Formula; Symmetry; System; Functional; Remark; Substitution energy [eV]
Ti2TaAl5; P4/mmm; Nb substituting for Ta, 1 in 4; PBE; doubtful: it includes the strain energy of another functional's geometry; -0.26
CuPt-ordered Ga2AsSb; R3m; Al substituting for Ga (next to 3 As and 1 Sb), 1 in 14; MACE-MPA-0 (machine-learned potential); -; -0.22
D022 NbAl3; I4/mmm; Ge substituting for Al (site 2 of 2), 1 in 27; PBE; doubtful: it includes the strain energy of another functional's geometry; 0.64
Cd2TiSnO6; R3; Sb_Cd defect (site 1 of 2), 1 out of 8; LDA; doubtful: it includes the strain energy of another functional's geometry; 1.22